Simulation summary

According to r²SCAN, the Σ41 (540)[001] symmetric tilt grain boundary in CsCl-type IrAl (remark: not checked against measurements; a lower structure may exist; may depend on the cell's size) has a separation energy per unit area with respect to the crystal's relaxed free surfaces of 3.02 J/m2.